Computed values

Fe2C in Pbcn, #60
functional: HSE06
calculated Eg: 0.0 eV

BaIrO5 in P-1, #2
functional: r2SCAN
C11: 88.5 GPa
C12: 50.6 GPa
C13: 44.2 GPa
C22: 84.4 GPa
C23: 47.2 GPa
C33: 123 GPa

KCrHfS4 in P2/m
functional: r2SCAN shifted to the HSE06 gap
static refractive index n(0): 2.44
electronic dielectric constant: 5.97
refractive index n (λ = 589 nm): 2.74
double refraction at long wavelengths: 0.357
optical anisotropy Δn (589 nm): 0.630
E_onset (direct absorption, α = 1/μm): 2.39 eV

Sr2PdSn2O8 in C2/m, #12
functional: r2SCAN
bandgap pressure coefficient αP: 14.7 meV/GPa
calculated hydrostatic deformation potential of the gap (dE_g/dlnV): -1.63 eV
calculated dE_g^dir/d ln V: -1.59 eV
bulk modulus (K): 111 GPa

C16H13ClN2S in P-1, #2
functional: r2SCAN+rVV10
per-atom electron population of the occupied C(2p) states: 2.8
occupied C 2p band centre relative to the VBM: -5.15 eV
per-atom electron population of the occupied H(1s) states: 0.7
occupied H 1s band centre relative to the VBM: -5.52 eV
per-atom electron population of the occupied N(2p) states: 3.4
occupied N 2p band centre relative to the VBM: -3.79 eV

PSe3Cl in P2_1, #4
functional: r2SCAN+rVV10
per-atom electron population of the occupied P(3p) states: 2.8
per-atom electron population of the occupied Se(4p) states: 4.2
occupied Se 4p band centre relative to the VBM: -2.33 eV
per-atom electron population of the occupied Cl(3p) states: 5.2
occupied Cl 3p band centre relative to the VBM: -3.86 eV

RbZn(HSeO3)2Cl in P2/c
functional: r2SCAN
calculated smallest valence-to-conduction band separation at the same k-point: 5.00 eV

Pd2US4 in I4_1/a, #88
functional: r2SCAN
magnetic moment: 0.3 μ_B/atom

BaCu2Ga3 in P6/mmm, #191
functional: r2SCAN
minimum copper–gallium bond distance d_min: 2.63 Å
minimum barium–copper bond distance d_min: 3.24 Å

Y2IrCuGa4 in Amm2, #38
functional: r2SCAN
plasma frequency: 3.73 eV
Fermi velocity vF (rms): 5.19 ×10⁵ m/s
ρ·λ: 19.7 ×10⁻¹⁶ Ω m²
ħω_p,min: 2.70 eV
largest principal plasma frequency: 4.84 eV
ρλ product along the best axis: 12.0 ×10⁻¹⁶ Ω m²

K6Cl5F in C2/m, #12
functional: r2SCAN+rVV10
minimum potassium–fluorine bond distance d_min: 2.82 Å
minimum potassium–chlorine bond distance d_min: 3.03 Å

Ru2HfSi in Fm-3m
functional: r2SCAN
shear elastic modulus: 122 GPa
Young's modulus of elasticity: 314 GPa
Poisson's ratio: 0.29
mass per unit volume: 11.7 g/cm^3
bulk modulus (K): 247 GPa
elastic anisotropy (universal index): 0.15

MgCo2F6 in R3
functional: r2SCAN+U
C11: 117 GPa
C12: 52.8 GPa
C13: 48.5 GPa
C33: 99.5 GPa
C44: 34.5 GPa
C14: -4.7 GPa

Y3Mg3Pd2Zn in P-62m, #189
functional: r2SCAN
remark: metallic, and in good metals electrons carry most of the heat
bulk-to-shear modulus ratio: 3.22
longitudinal speed of sound: 4.33 km/s
transverse sound velocity: 2.03 km/s
Debye velocity: 2.28 km/s
Debye temperature: 243 K
minimal lattice thermal conductivity (k_min): 0.60 W/m-K

C7H5BrO2 in P2_1/c, #14
functional: r2SCAN with spin–orbit coupling
r2SCAN band gap with spin-orbit coupling: 2.39 eV

NaGaPH in P3m1, #156
functional: r2SCAN
energy separation ΔE to the next valence band: 0.00 eV